Relaxed structures from a DFT study of the recoil ejection of Mg from the surface of initially bare MgO(100), then modified (O replaced by 2 Cl: 5.7 per nm²)

They can include metastable forms, forms that only their symmetry keeps from distorting, and reference structures, such as a clean host or a free molecule. Many lattices were held, and may come from another functional. Learned potentials proposed many of the starting structures, and made any amorphous part.

A slab (16 Cl, 48 Mg and 40 O atoms), relaxed in r2SCAN with the first 32 atoms held:
104
Lattice="11.8655 0 0 0 11.8655 0 0 0 21.9" pbc="T T F"
O 1.464 1.476 2
O 4.431 1.476 2
O 7.397 1.476 2
O 10.364 1.476 2
Mg 2.948 2.96 2.04
Mg 5.915 2.96 2.04
Mg 8.881 2.96 2.04
Mg 11.847 2.96 2.04
O 1.464 4.442 2
O 4.431 4.442 2
O 7.397 4.442 2
O 10.364 4.442 2
Mg 2.948 5.926 2.04
Mg 5.915 5.926 2.04
Mg 8.881 5.926 2.04
Mg 11.847 5.926 2.04
O 1.464 7.408 2
O 4.431 7.408 2
O 7.397 7.408 2
O 10.364 7.408 2
Mg 2.948 8.892 2.04
Mg 5.915 8.892 2.04
Mg 8.881 8.892 2.04
Mg 11.847 8.892 2.04
O 1.464 10.375 2
O 4.431 10.375 2
O 7.397 10.375 2
O 10.364 10.375 2
Mg 2.948 11.859 2.04
Mg 5.915 11.859 2.04
Mg 8.881 11.859 2.04
Mg 11.847 11.859 2.04
O 2.947 0.001 4.038
O 5.901 0.014 4.05
O 11.838 0.003 4.043
O 2.962 2.95 4.039
Mg 10.351 10.453 4.02
O 8.898 0.014 4.06
Mg 1.519 1.445 4.089
Mg 7.341 1.431 4.091
Mg 10.368 1.4 4.076
Mg 4.433 1.469 4.069
O 5.911 2.937 4.051
Mg 4.436 4.338 4.062
Mg 10.367 4.429 4.117
O 0.007 5.921 4.119
O 8.865 5.898 4.101
Mg 4.431 7.418 4.13
Mg 7.397 7.415 4.108
Mg 10.357 7.401 4.093
Mg 1.455 10.477 4.094
Mg 4.439 10.482 4.098
Mg 1.538 4.389 4.196
Mg 7.339 4.375 4.18
O 5.861 5.907 4.219
Mg 1.454 7.429 4.15
O 5.861 8.884 4.225
O 8.935 8.899 4.152
O 11.817 8.942 4.231
O 8.878 2.902 4.26
O 11.859 2.921 4.255
O 2.989 5.932 4.255
O 2.95 8.914 4.271
Mg 7.409 10.491 4.28
O 10.371 4.469 6.182
Mg 8.907 5.921 6.182
Mg 11.802 5.92 6.198
O 7.429 7.349 6.168
O 10.338 7.315 6.168
O 1.414 7.435 6.242
Mg 8.825 8.712 6.219
Mg 8.896 3.146 6.309
Mg 0.012 3.178 6.323
O 7.461 4.521 6.32
Mg 2.786 6.015 6.35
Mg 6.057 5.998 6.284
Mg 11.739 8.65 6.346
Mg 6.081 8.875 6.327
O 7.53 10.169 6.251
O 1.419 4.566 6.382
Mg 2.889 8.814 6.367
O 4.439 7.421 6.601
Cl 1.177 10.562 6.635
Cl 1.942 1.606 6.672
Cl 4.464 4.031 6.682
Cl 4.405 10.771 6.682
Cl 10.391 1.221 6.775
Cl 6.95 1.436 6.911
Mg 6.646 3.652 7.907
Cl 10.14 9.793 7.903
Mg 7.793 11.047 7.898
Mg 2.343 3.603 8.017
Mg 2.482 11.752 8.489
Mg 4.525 7.514 8.656
Cl 0.142 3.417 9.03
Cl 8.773 3.414 8.997
Cl 2.736 5.842 8.984
Cl 6.191 5.758 9.008
Cl 6.356 9.131 8.954
Cl 2.849 9.236 9.118
Mg 10.496 1.493 9.228
Cl 3.699 1.854 9.32
Cl 0.478 0.07 9.828
Cl 8.617 0.171 9.911
